## CaZnGe2 [R-3m]
DFT-PBEsol results
volume: 20.6 Å³ per atom